wurtzite InN, S on the N site, 1-in-18 replacement | GGA-PBE | calculated ε(lowest unoccupied) − ε(highest occupied) 0.000 eV